Calculated properties

Q: What does r²SCAN give for In₂Au₈Ag in Immm, orthorhombic?
A: The formation energy per atom is -0.1 eV/atom.

Q: What does r²SCAN+rVV10 with HSE06 band edges give for Pa-3 CuS2(110) on Fm-3m K2Te(110) (remark: this method failed a lab check: a barrier's change between two metals on one substrate)?
A: The Schottky barrier height for electrons is 1.96 eV and the Schottky barrier height for holes is 0.820 eV.

Task: estimate the r²SCAN+rVV10 with HSE06 band edges result for the rock-salt NaI(100)/tetragonal Li₂CN₂(101) interface.
Answer: band offset VBM(NaI) − VBM(Li₂CN₂) -0.322 eV and band offset CBM(NaI) − CBM(Li₂CN₂) -0.772 eV

Q: What does HSE06 + SOC give for a SiGe (50% Ge)/Ge heterostructure, coherently strained to (110)-oriented Si₀.₅Ge₀.₅?
A: The band offset CBM(Ge) − CBM(Si₀.₅Ge₀.₅) is 0.0922 eV, the band offset VBM(Si₀.₅Ge₀.₅) − VBM(Ge) is -0.536 eV, the calculated Eg(Si₀.₅Ge₀.₅) is 0.991 eV and the calculated Eg(Ge) is 0.548 eV.